r2SCAN meta-GGA run on carbon (space group Fd-3m, cubic), H on an interstitial site at the Shockley partial with a 30° angle between Burgers vector and dislocation line, Burgers vector 1/6⟨112⟩, line along ⟨110⟩, glide plane (111), core structure: glide set, with its core atoms paired along the line, one defect per 10.1 Å of line (remark: this method missed its lab check in Si; the core shifts or is rebuilt, so it depends on the defects' spacing) finished: binding energy to the dislocation (positive if they attract, Fermi level 0.07 eV above the valence band) = 2.54 eV, binding energy to the dislocation (positive if they attract, Fermi level 4.16 eV above the valence band) = 3.86 eV
r2SCAN meta-GGA run on indium phosphide (space group F-43m, cubic), Be_i at the In-terminated core of the 30° Shockley partial, Burgers vector 1/6⟨112⟩, line along ⟨110⟩, glide plane (111), core structure: glide set, with its core atoms paired along the line, one defect per 16.7 Å of line (remark: this method missed its lab check in Si; the core shifts or is rebuilt, so it depends on the defects' spacing; includes the potential of a charged line, which depends on the cell) finished: binding energy to the dislocation (positive if they attract, charge +2) = 1.11 eV
HSE06 on r2SCAN geometries run on silicon (space group Fd-3m, cubic), Mn interstitial at the perfect 60° dislocation, Burgers vector 1/2⟨110⟩, line along ⟨110⟩, glide plane (111), core structure: glide set, with a 5/7 ring and its core atoms paired along the line, one defect per 15.4 Å of line (remark: the same calculation in r2SCAN missed its lab check) finished: binding energy to the dislocation (positive if they attract, charge +1) = 0.76 eV
HSE06 on r2SCAN geometries run on silicon carbide (space group P6_3mc, hexagonal), substitutional Ge on the Si site at the Si-core 90° Shockley partial in the basal plane, 4H polytype, Burgers vector 1/3⟨1-100⟩, line along ⟨11-20⟩, glide plane (0001), core structure: glide set, with the single-period reconstruction, one defect per 12.3 Å of line (remark: the same calculation in r2SCAN missed its lab check in Si) finished: binding energy to the dislocation (positive if they attract, charge 0) = 0.30 eV
HSE06 on r2SCAN geometries run on gallium nitride (space group P6_3mc, hexagonal), interstitial Be at the threading screw (c-type) dislocation, b = [0001], u = [0001], lowest-energy core of those found, linear defect density 1/(10.4 Å) (remark: the same calculation in r2SCAN missed its lab check in Si) finished: binding energy to the dislocation (positive if they attract, Fermi level 1.36 eV above the valence band) = 2.44 eV, binding energy to the dislocation (positive if they attract, Fermi level 3.07 eV above the valence band) = 5.60 eV
dielectric-dependent r2SCAN hybrid on r2SCAN geometries run on zinc oxide (space group P6_3mc, hexagonal), mercury on the zinc sublattice at a threading mixed dislocation with b = 1/3⟨11-23⟩, 1/3⟨11-23⟩ dislocation on (1-100), line parallel to [0001], energetically preferred core among those found, defect–defect distance along the line 10.4 Å (remark: the same calculation in r2SCAN missed its lab check in Si; may not be converged with the cell's size) finished: binding energy to the dislocation (positive if they attract, charge 0) = 0.85 eV
r2SCAN meta-GGA run on AlSb (space group F-43m), O on Sb's site at the Al core of the 30° Shockley partial, Burgers vector 1/6⟨112⟩, line along ⟨110⟩, glide plane (111), core structure: glide set, with its core atoms paired along the line, one defect per 17.5 Å of line (remark: this method missed its lab check in Si) finished: binding energy to the dislocation (positive if they attract, charge 0) = 1.02 eV
DFT (PBEsol) run on tantalum (space group Im-3m, cubic), interstitial fluorine atom at the 1/2⟨111⟩ screw dislocation, dislocation with b = 1/2⟨111⟩ lying along ⟨111⟩, defect–image distance 8.5 Å along the line (remark: the same calculation in r2SCAN missed its lab check) finished: binding energy to the dislocation (positive if they attract) = 0.25 eV
r2SCAN meta-GGA run on gallium arsenide (space group F-43m, cubic), F_i at the As core of the Lomer edge dislocation, Burgers vector 1/2⟨110⟩, line along ⟨110⟩, glide plane (001), core structure: 5/7 ring, one defect per 16.0 Å of line (remark: this method missed its lab check in Si; includes the potential of a charged line, which depends on the cell; the crystal between the cell's cores is strongly sheared) finished: binding energy to the dislocation (positive if they attract, Fermi level 0.24 eV above the valence band) = 1.38 eV, binding energy to the dislocation (positive if they attract, Fermi level 0.37 eV above the valence band) = 1.38 eV
HSE06 on r2SCAN geometries run on gallium phosphide (space group F-43m, cubic), H_i at the Ga core of the Lomer edge dislocation, Burgers vector 1/2⟨110⟩, line along ⟨110⟩, glide plane (001), core structure: 5/7 ring, one defect per 15.4 Å of line (remark: the same calculation in r2SCAN missed its lab check in Si; includes the potential of a charged line, which depends on the cell; the crystal between the cell's cores is strongly sheared) finished: binding energy to the dislocation (positive if they attract, charge +1) = 1.70 eV
dielectric-dependent r2SCAN hybrid on r2SCAN geometries run on AlAs (space group F-43m), interstitial Cu at the Al core of the 30° Shockley partial, Burgers vector 1/6⟨112⟩, line along ⟨110⟩, glide plane (111), core structure: glide set, with its core atoms paired along the line, one defect per 16.1 Å of line (remark: the same calculation in r2SCAN missed its lab check in Si; includes the potential of a charged line, which depends on the cell) finished: binding energy to the dislocation (positive if they attract, charge +1) = 0.50 eV
HSE06 on r2SCAN geometries run on zinc telluride (space group F-43m, cubic), S replacing Te at a full screw dislocation, b = 1/2⟨110⟩, ξ ∥ ⟨110⟩, lowest-energy core among those found, 17.3 Å of line per defect (remark: the same calculation in r2SCAN missed its lab check in Si) finished: binding energy to the dislocation (positive if they attract, charge 0) = 0.25 eV